- gaseous AlMe3(NCMe)⁺, doublet, cation of: (acetonitrile)trimethylaluminium: ωB97X-D3(BJ) largest C-Al-N angle 108 degrees
- amorphous SiO2 with 4.1 OH per nm², reaction [C5H13O2Si]* + Ru(tmm)(CO)3 → [C5H13O2Si]Ru(tmm)(CO)2* + CO (Ru(tmm)(CO)3 = tricarbonyl(trimethylenemethane)ruthenium) at a full inhibitor layer of trimethoxy(propyl)silane (bound by Si(nPr)(OMe)3 + H* → SiC5H13O2* + CH4O; 2.8 per nm²), 1.45 nm² cell: rev-vdW-DF2//r2SCAN+rVV10 (remark: not checked against measurements; one patch of a glass that a learned potential made; the separated products may be too high; the slab has a lower form) reaction energy (from the separated reactants to the separated products) 1.41 eV